First-principles data

According to r²SCAN, LiBaVO4 [Cc] has a volume of 15.1 Å³/atom.

At the r2SCAN+D4 level, CuAuH2S2 [P2/c] shows a volume of 16.5 Å³/atom.